Simulation summary

RPBE ΔSCF on r²SCAN+rVV10 geometries predicts that a surface Ti atom (bonded to 7 Si, and to N of the adsorbate; 0.2 Å above the adsorbate-free surface's top heavy atom) beside reacted HfCp(NMe2)3 (split into C6H18HfN3 (on Si and Ti) and C5H5 (on Ti)) on bare, unpassivated (001) surface of the C54 polymorph of TiSi₂ (adsorbate coverage of 0.64 per nm²) (remark: its lab check passed, but had no case like this; the thin slab distorts; the surface is metastable, as it has a lower form; other products may be lower) has a XPS chemical shift of Ti 2p3/2 from the substrate component of 0.64 eV.
HSE06 ΔSCF on r²SCAN+rVV10 geometries predicts that a surface Ti atom (bonded to 6 O; 1.5 Å below the adsorbate-free surface's top heavy atom) beside intact adsorbed BuPO3H2 on OH-terminated anatase TiO₂(001) (4.7 terminal OH nm⁻²) (adsorbate coverage of 0.78 per nm²) (remark: its lab check passed, but had no case like this; the real surface's full reconstruction is left out; less sure for a transition metal in a compound) has a XPS chemical shift of Ti 2p3/2 from the substrate component of -0.56 eV.
PBEsol ΔSCF on r²SCAN+rVV10 geometries gives a surface Ti atom (bonded to 5 N, and to N of the adsorbate; 0.2 Å above the adsorbate-free surface's top heavy atom) beside the adsorbed product of the step SiH2(NHtBu)2 → SiH2(NHtBu)* + NHtBu* on clean TiN(100) (adsorbate coverage of 0.86 per nm²) (remark: its lab check passed, but had no case like this; the program warned about the relaxation's electronic state; the product may have lower forms) a XPS chemical shift of Ti 2p3/2 from the substrate component of 0.43 eV.